{"compound": "Gd3WO6(BO3)", "space_group": "P6_3", "method": "r2SCAN and HSE06", "position of the strongest infrared absorption band [cm⁻¹]": 1328, "highest infrared intensity among the vibrational modes [km/mol]": 2435, "ΣI_IR [km/mol]": 13358, "frequency of the highest polar LO mode [cm⁻¹]": 1367}